m-hafnium oxide, As dopant on an O site (AsO), O site with 3 Hf ligands, mean bond length 2.08 Å, net spin moment 0 μB when the charge is +5 and 1 μB when it is +4, metastable geometry at charge +4 / DD-r²SCAN (remark: it has rearranged away from the named sites; one charge is never the lowest (negative U); such values missed their lab check) / vertical luminescence energy for conduction-band electron capture, initial defect charge +5 2.22 eV / vertical electron photoionization energy of the defect in charge state +4 5.86 eV